Calculated properties

[GGA-PBE] WTaSi4 (P4/mmm, no. 123): density of states within about 0.2 eV of the Fermi level = 0.217 states/eV per atom
[PBEsol+D3] Rb4Cl3F (Pm-3m, no. 221): volume = 32.3 Å³ per atom